When α-CdSO₄ (space group Pmn2₁, no. 31) is calculated with PBEsol, the effective mass of electrons is 0.42 m0. When ordered Cd₀.₅Zn₀.₅S (space group Ima2, no. 46) (biaxially strained by -3% in the (100) plane) is calculated with PBE, the effective mass of electrons is 0.15 m0. When PdK₂C₂ (space group P-3m1, no. 164) is calculated with PBEsol+SOC, the effective mass of electrons is 0.37 m0. We ran PBEsol on cubic AlCs₃F₆ (+1% axial strain in the [111] direction) and found that its effective mass of electrons is 0.43 m0. When CdK₂F₂I₂ (space group P4/mmm, no. 123) is calculated with r2SCAN+rVV10, the effective mass of electrons is 0.39 m0. We ran GLLB-SC on HfSi₂O₆ (space group C222, no. 21) (strained +3.6% in shear between [100] and [001]) and found that its effective mass of electrons is 0.61 m0. We ran r²SCAN on ordered W₀.₅Mo₀.₅O₃ (space group Amm2, no. 38) (+1.5% axial strain in the [010] direction) and found that its effective mass of electrons is 0.49 m0. We ran GLLB-SC on Al2O3 (space group R3m) (-2.4% uniaxial strain along [0001]) and found that its effective mass of electrons is 0.42 m0. When Ti₂CaO₅ (space group Pmmn, no. 59) is calculated with PBE (remark: doubtful), the effective mass of electrons is 1.26 m0. We ran PW91 on GaSc₂Y₃N₆ (space group P3m1, no. 156) and found that its effective mass of electrons is 0.26 m0. We ran GFN1-xTB (tight binding) on AlB₅N₆ (space group P-62m, no. 189) (under 0.5 GPa) (remark: doubtful) and found that its effective mass of electrons is 1.19 m0. We ran LDA on berlinite AlPO₄ (biaxially strained by +1% in the (0001) plane) and found that its effective mass of electrons is 0.52 m0. We ran PBEsol on CaBrCl (space group P2/m, no. 10) and found that its effective mass of electrons is 0.64 m0. We ran r²SCAN on AlLuGa₂O₆ (space group R3, no. 146) (-2% axial strain in the [0001] direction) and found that its effective mass of electrons is 0.33 m0. We ran PBE+D3 on Cd₂CaP₂ (space group P-3m1, no. 164) (under biaxial strain of +2% in the (0001) plane, other dimensions fixed) and found that its effective mass of electrons is 0.10 m0. We ran rVV10 on Au₂ReCl₆ (space group R-3, no. 148) (remark: not the ground state; doubtful: the gap is so narrow that the bands may be inverted) and found that its effective mass of electrons is 0.89 m0. We ran SCAN on ZrAl₂CaO₆ (space group P4/mmm, no. 123) and found that its effective mass of electrons is 0.63 m0. When ordered CuIn₀.₅Ga₀.₅O₂ (space group P-3m1, no. 164) is calculated with r2SCAN+rVV10, the effective mass of electrons is 0.46 m0. When a two-dimensional structure of InBi₂SbSe₆ is calculated with PBE, the effective mass of electrons is 0.19 m0. We ran r²SCAN on SnCdGe₂O₇ (space group C2, no. 5) (biaxially strained by -1.6% in the (001) plane) and found that its effective mass of electrons is 0.27 m0. When ordered PbZr₀.₅Ti₀.₅O₃ (space group Pmm2, no. 25) (biaxially strained by +3% in the (001) plane) is calculated with r²SCAN (remark: doubtful: the cells may differ in a second way, such as a distortion that only some of them made, so their differences needn't come from the stated change), the effective mass of electrons is 1.04 m0. When ordered Ba₀.₅Ca₀.₅TiO₃ (space group P4mm, no. 99) is calculated with SCAN (remark: doubtful), the effective mass of electrons is 0.64 m0. When AgRbO (space group I4/mmm, no. 139) (biaxially strained by -1.5% in the (100) plane) is calculated with GLLB-SC, the effective mass of electrons is 0.63 m0. We ran PBE on a sheet of HAlO2 (+2.4% uniaxial strain in its plane, at right angles to a shortest lattice vector) (remark: doubtful: the differences between the cells may be largely numerical noise or rounding) and found that its effective mass of electrons is 0.67 m0. We ran PBEsol on phenacite-type Ge₃N₄ and found that its effective mass of electrons is 0.25 m0. When grattarolaite (Fe₃PO₇) (biaxially strained by +2.4% in the (0001) plane) is calculated with PBE (remark: not the ground state; doubtful), the effective mass of electrons is 2.85 m0. We ran r²SCAN on ordered GeS₀.₅Se₀.₂₅Te₀.₂₅ (space group Pm, no. 6) and found that its effective mass of electrons is 0.32 m0. When Al₄GaScN₆ (space group Cm, no. 8) is calculated with PBEsol, the effective mass of electrons is 0.29 m0. We ran PBE on ordered Mg₀.₃₇₅Cd₀.₃₇₅Zn₀.₂₅S (space group C2/m, no. 12) (remark: doubtful) and found that its effective mass of electrons is 0.28 m0. When half-Heusler PtTiGe (space group F-43m, no. 216) (under biaxial strain of +1.6% in the (001) plane, other dimensions fixed) is calculated with GLLB-SC (remark: doubtful), the effective mass of electrons is 0.61 m0. When ordered KTa₀.₅Nb₀.₅O₃ (space group R3m, no. 160) (under 6 GPa) is calculated with PBEsol, the effective mass of electrons is 0.38 m0. We ran r2SCAN+D3(BJ)-ATM on ordered Mg₀.₅Zn₀.₅O (space group P-3m1, no. 164) (-2.4% axial strain in the [11-20] direction) and found that its effective mass of electrons is 0.35 m0.